NaPr(SeO4)2 [P-1] was studied in HSE06 (remark: 4f levels left out), where its calculated bandgap energy equals 5.78 eV.
Within HSE06, F12K2OZr3 [R-3m] is found to have a calculated bandgap energy of 7.66 eV.
MnN3O6Rb [R3] was studied in HSE06, where its calculated bandgap energy equals 3.91 eV.
Within r²SCAN, Ba3Sr4Au4 [Immm] is found to have a calculated bandgap energy of 0.00 eV.